* In(C7H3NO4)(H2O)4⁺ (aq), pentagonal bipyramidal, singlet, ligand bound by 2 carboxyl O and 1 ring N; ligand, in any protonation state: dipicolinate: ωB97M-V/SMD//B3LYP-D4 with no outer waters intrinsic atomic orbital charge on In 1.61 e, intrinsic atomic orbital charge on the dipicolinate ligand -1.30 e, mean intrinsic atomic orbital charge per water ligand 0.17 e, intrinsic atomic orbital charge on the most positive H 0.443 e
* aqueous [In(SO3)(H2O)5]⁺, pentagonal bipyramidal, singlet, ligand bound by 2 O; ligand, in any protonation state: sulfite: ωB97M-V/SMD//B3LYP-D4 with no outer waters intrinsic atomic orbital charge on In 1.53 e, intrinsic atomic orbital charge on the SO3 ligand -1.30 e, mean intrinsic atomic orbital charge per water ligand 0.15 e, intrinsic atomic orbital charge on the most positive H 0.444 e
* [In(C6H4O2)(OH)(H2O)3] in water, octahedral, singlet, ligand bound by 2 phenolic O; ligand, in any protonation state: catecholate: ωB97M-V/SMD//B3LYP-D4 with no outer waters intrinsic atomic orbital charge on In 1.58 e, intrinsic atomic orbital charge on the catecholate ligand -1.39 e, mean intrinsic atomic orbital charge per water ligand 0.15 e, intrinsic atomic orbital charge on the hydroxide ligand -0.62 e, intrinsic atomic orbital charge on the most positive H 0.435 e
* [In(C2H4NO2)(H2O)4]²⁺ complex in water, octahedral, singlet, ligand bound by 1 amine N and 1 carboxyl O; ligand, in any protonation state: glycinate: ωB97M-V/SMD//B3LYP-D4 with no outer waters intrinsic atomic orbital charge on In 1.69 e, intrinsic atomic orbital charge on the glycinate ligand -0.45 e, mean intrinsic atomic orbital charge per water ligand 0.19 e, intrinsic atomic orbital charge on the most positive H 0.449 e